Computed values

| Crystal | Symmetry | System | experiment | Theory | Remark | Result |
|---|---|---|---|---|---|---|
| Os1 Ru1 | P-6m2 | - | - | r²SCAN | - | computed VBM–CBM gap 0.0 eV |
| MgCdZn2Te4 | I-42m | - | - | r²SCAN | - | magnetization M 0.0 Bohr magnetons per atom |
| As6 Rh7 Y4 | Im-3m | - | - | the RPA on formation and cohesion (on r2SCAN's orbitals) | from grey As | RPA formation energy -1.08 eV per atom |
| NiZr2N2 | I4/mmm | - | - | r²SCAN | - | bulk modulus K 240 GPa |
| Ga4 Pd1 Ru3(103) surface | P4/mmm | - | - | r²SCAN | - | E_surf 1.8 J/m2 |
| Hf4TcZn3 | P4/mmm | (104) surface | - | r²SCAN | - | E_vac − EF 4.3 eV |
| Cs1 I1 | Fm-3m | - | Cs1 I1 (Pm-3m): formation enthalpy -337 kJ/mol (298 K) | r2SCAN+rVV10 | - | ΔHf -1.8 eV per atom |
| ordered Zr0.25Ti0.75(11-22) surface | P6_3/mmc | - | - | r²SCAN | - | E_surf 2.1 J/m2 |
| rhombohedral BiFeO3 | - | - | - | a study of an altermagnet's splitting in HSE06 (with r2SCAN's k-mesh correction) | from a coarse k-mesh | mean altermagnetic spin-splitting energy calculated with the HSE06 hybrid functional 0.057 eV |
| C1 Mn3 | Pnma | - | - | r²SCAN | - | shear modulus of elasticity 86 GPa; Young's modulus of elasticity 208 GPa |
| Al8SiO14 | Pmc21 | - | - | r²SCAN | - | magnetization M 0.0 Bohr magnetons per atom |
| In1 Pt7 Si2 | I4/mmm | - | - | r²SCAN | - | shear modulus of elasticity 69 GPa; Young's modulus of elasticity 189 GPa |